Simulation summary

Within r2SCAN meta-GGA, tetragonal Sc2GeTe (space group I-42d) (remark: doubtful) is found to have an electron effective mass of 1.54 m_e.